monoclinic OsNa3O4 in #13
functional: r2SCAN
net magnetic moment μ: 0.00 μB/atom

monoclinic SnCrNaSe4 in #6
functional: r²SCAN+rVV10
net magnetic moment μ: 0.00 μB/atom

Zr5Sb3 in P63/mcm
functional: r2SCAN
net magnetic moment μ: 0.17 μB/atom

monoclinic Mn2Tl3Se4 in #15
functional: r²SCAN+rVV10
net magnetic moment μ: 0.00 μB/atom

monoclinic NbK2Br6 in #14
functional: r²SCAN+rVV10
net magnetic moment μ: 0.11 μB/atom

trigonal RuK3O5 in #152
functional: r2SCAN
net magnetic moment μ: 0.04 μB/atom

orthorhombic NiCoMg14 in #38
functional: r2SCAN
net magnetic moment μ: 0.10 μB/atom

hexagonal MnRaO3 in #194
functional: r²SCAN+U
net magnetic moment μ: 0.00 μB/atom

hexagonal Sn5InCo3 in #191
functional: r2SCAN
net magnetic moment μ: 0.14 μB/atom

monoclinic Pd2AgBr6 in #15
functional: r²SCAN+rVV10
net magnetic moment μ: 0.00 μB/atom

hexagonal CuCoSr2P2 in #187
functional: r2SCAN
net magnetic moment μ: 0.00 μB/atom

tetragonal AgCu2La5 in #140
functional: r2SCAN
net magnetic moment μ: 0.26 μB/atom